{"compound": "MgCd4Se2Te3", "space_group": "I-4m2, #119", "method": "SevenNet-0 (machine-learned potential)", "minimum optical phonon frequency ω_min at the Γ point (imaginary modes negative) [1/cm]": 28.49}
{"compound": "TiMoTe4", "space_group": "P-6m2", "method": "DFT-HSE06", "remark": "doubtful: it includes the strain energy of another functional's geometry", "enthalpy of formation [eV atom⁻¹]": -0.51}
{"compound": "Y4Rh3Pd", "space_group": "P4/mmm, #123", "method": "DFT-r2SCAN", "density of states within about 0.2 eV of the Fermi energy [states/eV per atom]": 0.514}
{"compound": "Y3NiLi2Al3", "space_group": "P-62m", "method": "DFT-PBEsol", "bulk modulus K [GPa]": 58}
{"compound": "Cu2HgPbS4", "space_group": "I-42m, #121", "system": "-1% biaxial strain in the (001) plane", "method": "DFT-HSE06", "remark": "without LO-TO splitting", "highest optical phonon frequency at Γ [1/cm]": 320}
{"compound": "Cs3KLi2P2", "space_group": "Pm, #6", "system": "+3.38% shear strain between [001] and [010]", "method": "DFT-r2SCAN", "calculated direct band gap [eV]": 1.431}
{"compound": "GaSnSe", "space_group": "C2/m, #12", "method": "HSE06+D3(BJ)", "density of states within about 0.4 eV of the Fermi energy [states/eV per atom]": 0.202}
{"compound": "MgCd2Se3", "space_group": "Cmc2_1, #36", "system": "+2% biaxial strain in the (001) plane", "method": "DFT-HSE06", "calculated band gap [eV]": 2.09}
{"compound": "Ba3Sc2Cu2O5Te2", "space_group": "I4/mmm, #139", "method": "DFT-HSE06", "calculated density [g/cm³]": 6.133, "nearest-neighbor distance averaged over all atoms [Å]": 2.387, "a [Å]": 4.231, "length of lattice vector c [Å]": 29.16, "average of the 4 shortest interatomic distances from the Te site [Å]": 2.654}
{"compound": "Sr2Pd3Ge", "space_group": "R-3m, #166", "method": "vdW-DF-cx", "density of states within about 0.2 eV of the Fermi energy [states/eV per atom]": 0.464}
{"compound": "Ca2Os2Ge2C", "space_group": "C2/m, #12", "system": "+2.4% shear strain between [010] and [001]", "method": "PET-OMAD-S (machine-learned potential)", "remark": "without LO-TO splitting", "highest optical phonon frequency at Γ [1/cm]": 933}
{"compound": "ZnTiPt6", "space_group": "P4/mmm, #123", "method": "DFT-r2SCAN", "calculated density [g/cm³]": 17.91, "nearest-neighbor distance averaged over all atoms [Å]": 2.748, "a [Å]": 3.915, "length of lattice vector c [Å]": 7.763, "average of the 12 shortest interatomic distances from the Zn site [Å]": 2.771}